Calculated properties

Task: estimate the r2SCAN result for Sr6Cu2In (No. 71).
Answer: electrons outside the atoms per formula unit 0.88